DFT results

| Formula | Case | Theory | Remark | Result |
|---|---|---|---|---|
| hydroxylated monoclinic HfO2(-111), with 2.3 terminal OH and 2.3 bridging OH per nm² | O atom (bonded to C; O-C 1.14 Å; one of 2 alike) of intact adsorbed Cr(CO)6, coverage 0.76 per nm² | PBEsol ΔSCF on r2SCAN+rVV10 geometries | its lab check passed, but had no case like this; a bond of the surface opens; less sure, as electrons probably drifted into a level that the hole pulls down | BE(O 1s) relative to E_vac of the surface prior to adsorption (single-line experimental calibration) 538.40 eV; oxygen 1s core-electron binding energy shift (ΔCEBE) from the same level in the substrate 3.06 eV |
| α-cristobalite SiO2(101) with 4.9 single silanols per nm² | band of the rock of CH3 bonded to C (mixed with the rock of CH2 bonded to C and N; the 2nd highest in wavenumber of 3 such; one mode per cell) at the reacting site after the step O-H* + SiMe3(NEt2) → O-SiMe2(NEt2)* + CH4, 1.6 nm² cell | r2SCAN+rVV10 | the product may have lower forms | fraction of the band's vibrational character from the assigned motion 47 % |